Computed values

crystal & space group & functional & formation enthalpy [eV/atom] \\
\hline
titanium chromium telluride Ti₃CrTe₆ & R3̄ & r2SCAN+rVV10 & -0.77 \\